Formula, Symmetry, Case, Functional, Remark, Specific surface energy [J/m^2]
orthorhombic Ca-Ni-In compound CaNiIn2(001) slab, Cmcm, 15.0 Å thick, AM05, doubtful: it includes the strain energy of another functional's geometry, 1.25
trigonal Ba-Zn-Bi compound BaZn2Bi2(10-11) slab, P-3m1, 7.2 Å thick, HSE06, doubtful: it includes the strain energy of another functional's geometry, 0.22